First-principles data

r2SCAN+DMFT at 600 K with a fixed double counting, paramagnetic, with an assumed rate for phonons gives TiFeNi$_6$ intermetallic (space group P4/mmm) (remark: sensitive to the assumed scattering) a Seebeck coefficient at 600 K by DMFT of 38.5 μV/K.
r2SCAN+DMFT at 600 K with a fixed double counting, paramagnetic, with an assumed rate for phonons gives FeNi$_7$ intermetallic (space group Fm$\bar{3}$m) (remark: sensitive to the assumed scattering) a Seebeck coefficient at 600 K by DMFT of 22.6 μV/K.
r2SCAN+DMFT at 600 K with a fixed double counting, paramagnetic, with an assumed rate for phonons predicts that Fe$_3$Ni$_{13}$ intermetallic (space group Im$\bar{3}$m) (remark: sensitive to the assumed scattering) has a Seebeck coefficient at 600 K by DMFT of 31.3 μV/K.
r2SCAN+DMFT at 600 K with a fixed double counting, paramagnetic, with an assumed rate for phonons gives Cr2Te3 (space group P-31c) (remark: sensitive to the assumed scattering) a Seebeck coefficient at 600 K by DMFT of 14.3 μV/K.